r2SCAN+SOC predicts that Ti3VSiC2 [Cmcm] has a density of states within about 0.4 eV of the Fermi level of 0.397 states/eV per atom. vdW-DF3-opt2 gives Ta2NbMo3 [I4/mmm] (I4/mmm configuration, 67% heteroatomic pairs) a density of states within about 0.4 eV of the Fermi level of 0.756 states/eV per atom. SG4 gives Nb4WSe10 [R3m] a density of states within about 0.4 eV of the Fermi level of 0.596 states/eV per atom. PBEsol predicts that Mn2Fe9Co [P-6m2] (remark: doubtful) has a density of states within about 0.4 eV of the Fermi level of 1.298 states/eV per atom. HSE06 gives Mg3Cu2Pb2P4 [P-3m1] a density of states within about 0.4 eV of the Fermi level of 0.115 states/eV per atom. PBEsol gives ordered Sn0.5Ge0.4375Si0.0625 [P3m1] (biaxially strained by +1% in the (11-20) plane) a density of states within about 0.4 eV of the Fermi level of 0.165 states/eV per atom, an energy relative to the unstrained cell of 1.520 meV/atom and a mean in-plane stress, positive in tension of 0.950 GPa. GFN1-xTB (tight binding) gives ZrSnPt3Se10 [P3m1] (biaxially strained by +0.8% in the (0001) plane) (remark: doubtful: it relaxed to a cell whose proportions differ from the given one's by over 8%) a density of states within about 0.4 eV of the Fermi level of 0.564 states/eV per atom, an energy relative to the unstrained cell of 0.624 meV/atom and a mean in-plane stress, positive in tension of 0.748 GPa. PBEsol gives TiVO4 [I41md] a density of states within about 0.4 eV of the Fermi level of 0.337 states/eV per atom, a spin polarisation near the Fermi level of 80.18 % and a largest spin moment on one atom of 0.944 μB. r2SCAN gives Mn2Hf2CSi2 [I4/mmm] (treated as non-magnetic) a density of states within about 0.4 eV of the Fermi level of 0.823 states/eV per atom and an energy relative to the ferromagnetic start of 214.7 meV per Mn atom. PBEsol gives Cu3AuIn5Sn3 [Cm] a density of states within about 0.4 eV of the Fermi level of 0.339 states/eV per atom. r2SCAN predicts that NaSr3Ta2O9 [P-3m1] has a density of states within about 0.4 eV of the Fermi level of 0.554 states/eV per atom. PBEsol gives NiIn2O4 [Imma] (remark: doubtful) a density of states within about 0.4 eV of the Fermi level of 0.334 states/eV per atom and a spin polarisation near the Fermi level of -13.19 %.